We ran PBEsol on ReFe4Co4Ni intermetallic (P4mm) and found that its maximum local spin moment is 2.673 μB. When the cobalt nickel vanadium sulfide Co4NiVS8 (R3m) (+3% biaxial strain parallel to (0001), zero out-of-plane strain) is calculated with r2SCAN, the maximum local spin moment is 2.241 μB, the energy relative to the unstrained structure is 23.45 meV/atom and the average in-plane stress (tensile positive) is 7.791 GPa. We ran LDA+U on Eu2H3Cl (P-3m1) ((0001) biaxial strain, ε = +1.6%) and found that its maximum local spin moment is 6.740 μB. We ran r2SCAN on the barium titanium manganese oxide Ba3Ti2MnO9 (P63/mmc) and found that its maximum local spin moment is 2.870 μB. When the magnesium vanadium oxide MgV5O12 (C2) (+2% axial strain in the [100] direction) is calculated with HSE06, the maximum local spin moment is 2.187 μB, the energy relative to the unstrained structure is 1.325 meV/atom and the stress along the uniaxial loading direction (positive for tension) is 1.535 GPa. We ran HSE06 on the lead ruthenium tantalum oxide Pb2RuTaO6 (P4/mmm) (pressure: 15 GPa) and found that its maximum local spin moment is 0.766 μB. We ran HSE06 on Ag2Cu2O3 (I41/amd) (at 3 GPa) (remark: doubtful) and found that its maximum local spin moment is 0.690 μB. We ran HSE06 on nickel selenate (NiSeO4) (Cmcm) (remark: not the ground state) and found that its maximum local spin moment is 1.774 μB. When the uranium zirconium oxide UZr2O6 (C2/m) is calculated with PBEsol+SOC, the maximum local spin moment is 1.618 μB and the magnitude of the largest atomic orbital magnetic moment is 2.984 μB. When Eu2Ag11Cu (Pmc21) is calculated with PBE+U, the maximum local spin moment is 6.740 μB. We ran PBEsol+SOC on LiFeC2O6 (R-3) (remark: not the ground state) and found that its maximum local spin moment is 4.023 μB and its magnitude of the largest atomic orbital magnetic moment is 0.021 μB. When KNaMnCl6 (C2) (spins up-up-down) is calculated with HSE06, the maximum local spin moment is 3.074 μB and the energy difference ΔE with respect to the FM-initialised solution is 0.202 meV per Mn atom.